Simulation summary

At the r2SCAN level, LiInMo2O8 (space group C2/c) shows an EFG V_zz (Li) of -0.03 ×10²¹ V/m², a quadrupole asymmetry parameter for lithium of 0.73, an absolute value of the nuclear quadrupole coupling constant of lithium of 0.029 MHz, a maximum lithium nuclear quadrupole resonance (NQR) frequency of 0.016 MHz, an EFG V_zz (In) of 4.79 ×10²¹ V/m² and a quadrupole asymmetry parameter for indium of 0.61.
According to r2SCAN, Ca2IrCu2 (space group C2/c) has an EFG V_zz (Ca) of -1.74 ×10²¹ V/m², a quadrupole asymmetry parameter for calcium of 0.67, an absolute value of the nuclear quadrupole coupling constant of calcium of 1.72 MHz, a maximum calcium nuclear quadrupole resonance (NQR) frequency of 0.351 MHz, an EFG V_zz (Cu) of 6.06 ×10²¹ V/m² and a quadrupole asymmetry parameter for copper of 0.30.